Simulation summary

Within DFT-LDA, hexagonal boron nitride (biaxially strained by -2.4% in the (0001) plane) (remark: doubtful) is found to have a reciprocal of the direction-averaged inverse hole effective mass of 0.870 mₑ.

Within DFT (PBE), AlBN2 (R3m, No. 160) (biaxially strained by -2% in the (0001) plane) (remark: doubtful) is found to have a reciprocal of the direction-averaged inverse hole effective mass of 0.746 mₑ.

Within r2SCAN meta-GGA, NaAgBr2 (P3m1) (on the lattice of NaAgCl2) is found to have a reciprocal of the direction-averaged inverse hole effective mass of 0.990 mₑ.

lithium aluminum disulfide (P3m1, No. 156) was studied in DFT (PBE) (remark: doubtful), where its reciprocal of the direction-averaged inverse hole effective mass equals 0.958 mₑ.

Within DFT (PBE), a 2D sheet of gallium telluride is found to have a reciprocal of the direction-averaged inverse hole effective mass of 1.779 mₑ and an average in-plane Young's modulus Y2D of 54.13 N/m.

Within DFT (PBE), YScAlN3 (Imm2) (at 4 GPa) is found to have a reciprocal of the direction-averaged inverse hole effective mass of 0.385 mₑ.

Within DFT (PBEsol), Pb4SSe2Te (C2/m, No. 12) (uniaxial strain ∥ [010]: +1%) (remark: doubtful: the gap is so narrow that the bands may be inverted) is found to have a reciprocal of the direction-averaged inverse hole effective mass of 0.111 mₑ.

LaScAl2O6 (R32, No. 155) was studied in DFT-LDA, where its reciprocal of the direction-averaged inverse hole effective mass equals 0.968 mₑ.

SnZnO2 (P4mm) was studied in PBEsol+D3 (remark: doubtful), where its reciprocal of the direction-averaged inverse hole effective mass equals 1.069 mₑ.

Li2BiSbO6 (R3, No. 146) was studied in DFT (PBEsol), where its reciprocal of the direction-averaged inverse hole effective mass equals 2.044 mₑ.

InGaAl2P4 (Pm, No. 6) (uniaxial strain ∥ [010]: -1.5%) was studied in DFT (PBEsol), where its reciprocal of the direction-averaged inverse hole effective mass equals 0.360 mₑ, its energy relative to the unstrained structure equals 1.832 meV atom⁻¹ and its axial stress under uniaxial loading (tensile positive) equals -1.787 GPa.

cubic CsTlCl3 (Fm-3m) (-3% uniaxial strain along [111]) was studied in DFT-LDA, where its reciprocal of the direction-averaged inverse hole effective mass equals 0.481 mₑ, its energy relative to the unstrained structure equals 1.006 meV atom⁻¹ and its axial stress under uniaxial loading (tensile positive) equals -0.330 GPa.

Al3InGaN5 (R3m, No. 160) was studied in DFT (PBE) (remark: doubtful), where its reciprocal of the direction-averaged inverse hole effective mass equals 1.207 mₑ.

W3MoSe8 (P-6m2, No. 187) (biaxially strained by +1% in the (0001) plane) was studied in DFT (PBEsol), where its reciprocal of the direction-averaged inverse hole effective mass equals 0.809 mₑ.

Within GLLB-SC, pyrite-type RuS2 (Pa-3) (at 6 GPa) (remark: doubtful) is found to have a reciprocal of the direction-averaged inverse hole effective mass of 1.100 mₑ.

HfGe3O8 (Immm, No. 71) (lattice fixed to that of TiGe3O8) was studied in DFT (PBE), where its reciprocal of the direction-averaged inverse hole effective mass equals 1.523 mₑ.

Sr2ZnS3 (Pnma) (+1.2% biaxial strain in the (001) plane) was studied in DFT (PBE), where its reciprocal of the direction-averaged inverse hole effective mass equals 0.636 mₑ, its energy relative to the unstrained structure equals 1.641 meV atom⁻¹ and its direction-averaged in-plane stress σip (positive for tension) equals 0.982 GPa.

Lu2ScAlO6 (I4/m) was studied in r2SCAN meta-GGA (remark: doubtful), where its reciprocal of the direction-averaged inverse hole effective mass equals 1.334 mₑ.

Within SCAN, MgZn3O4 (Amm2, No. 38) is found to have a reciprocal of the direction-averaged inverse hole effective mass of 0.713 mₑ.

InGa3N4 (Cm) was studied in GLLB-SC, where its reciprocal of the direction-averaged inverse hole effective mass equals 0.393 mₑ.

Within DFT-LDA, Mo4Se5S3 (Cm) (+1% uniaxial strain along [010]) is found to have a reciprocal of the direction-averaged inverse hole effective mass of 0.870 mₑ, an energy relative to the unstrained structure of 1.099 meV atom⁻¹ and an axial stress under uniaxial loading (tensile positive) of 1.850 GPa.

Within DFT (PBE), Li2VCo3O8 (R3m) (remark: doubtful) is found to have a reciprocal of the direction-averaged inverse hole effective mass of 5.225 mₑ.

HfZrGe2O8 (C222, No. 21) (lattice fixed to that of HfZrTi2O8) was studied in r2SCAN meta-GGA (remark: doubtful), where its reciprocal of the direction-averaged inverse hole effective mass equals 4.453 mₑ.

Rb2PbO3 (Cmcm, No. 63) was studied in DFT (PBEsol) (remark: doubtful), where its reciprocal of the direction-averaged inverse hole effective mass equals 2.222 mₑ.